Simulation summary

[AM05] RbNaPb2As2 (space group P3m1), (11-20) surface, 8.5 Å film: ionization potential (IP) = 2.96 eV
[HSE06] Co₂La₆N(010) surface (space group C2/m), 3.8 Å film: calculated band gap Eg = 0.00 eV
[PBEsol] InAsS (space group P2₁/m), Si at the As position (Si_As), 1 in 8: calculated HOMO-LUMO gap = 0.000 eV
[HSE06] L12 Ir₃U(111) surface, 11.6 Å film (remark: doubtful: it includes the strain energy of another functional's geometry): surface energy = 2.34 J m⁻²
[mBEEF] BaPtNiAl5 (space group Imm2), (100) surface, 8.2 Å film: calculated band gap Eg = 0.00 eV
[PBEsol] SnNiRh₂ (space group Fm3̄m): DOS near EF (about ±0.2 eV) = 1.280 states/eV per atom, average Fermi velocity = 1.870 10⁵ m/s, spin polarisation in the vicinity of the Fermi level = -69.09 %, maximum local spin moment = 0.599 μ_B
[PBEsol] GaB₄As₅(100) surface (space group Imm2), 6.9 Å film: ionization potential (IP) = 5.37 eV
[r²SCAN] Ga₆PAs₄Sb (space group Pm): lattice parameter a = 6.995 Å, lattice parameter b = 4.041 Å, cell parameter along the c axis = 9.885 Å
[SevenNet-l3i5 (machine-learned potential)] GaSiTe₄ (space group I4̄), I at the Te position (I_Te), 1 in 20 (remark: doubtful: it relaxed to a cell whose proportions differ from the given one's by over 8%): substitution energy = -0.44 eV
[HSE06] MnCaF₆ (space group Fm3̄m): maximum local spin moment = 2.856 μ_B
[PBEsol] IrLiRb₂H₆ (space group P3̄m1): calculated lowest direct band-gap energy E_dir = 3.428 eV
[r²SCAN] Ni₃Pt₃Ge₂Si₄ (space group Pmm2), Ga at the Si position (Ga_Si) (site 3 of 4), 1 in 16: DOS near EF (about ±0.4 eV) = 0.249 states/eV per atom
[MGGAC] Hg₂Ag₄SeSI₄ (space group Cm): effective mass of electrons = 0.29 mₑ
[HSE06] Ti4InSbN2 (space group P-6m2), (11-20) surface, 6.3 Å film (remark: doubtful: it includes the strain energy of another functional's geometry): surface energy = 1.51 J m⁻²
[LDA] SbAt3 (space group R-3): volume = 40.5 Å³ per atom
[PET-OMAD-S (machine-learned potential)] Ga₅Rh₂ (space group C2/c): lowest optical-branch frequency at the BZ center (negative for an imaginary mode) = 58.47 1/cm
[HSE06] Ga₅P₃As₂(010) surface (space group Cm), 7.8 Å film: mean nearest-neighbour distance = 2.359 Å, distance between the top and bottom atomic planes of the slab = 6.514 Å, smallest interatomic separation = 2.325 Å
[SCAN+rVV10] ZrHfB₄ (space group P6/mmm), Na at the Zr position (Na_Zr), 1 in 4: substitution energy = 4.48 eV
[r²SCAN] Ag3O4, (010) film, about 9 Å thick: DOS near EF (about ±0.2 eV) = 0.583 states/eV per atom
[r²SCAN] PdCrAs (space group P6̄2m): lattice parameter a = 6.626 Å, cell parameter along the c axis = 3.686 Å
[BEEF-vdW] Ru₂Cr(001) surface (space group C2/m), 6.0 Å film (remark: doubtful: it includes the strain energy of another functional's geometry): surface energy = 3.03 J m⁻²
[PBEsol] Sn₂Mg₂GeO₈ (space group C2/m): compression modulus = 99 GPa
[SCAN+rVV10] CoZr₃Hf₃Sb₂ (space group P6̄2m) (remark: doubtful: it includes the strain energy of another functional's geometry): ΔHf = -0.63 eV/atom
[r²SCAN+SOC] ScRhAu2 (space group P4/mmm), W substituting for Sc, 1 in 8 (remark: doubtful: it includes the strain energy of another functional's geometry): substitution energy = 5.13 eV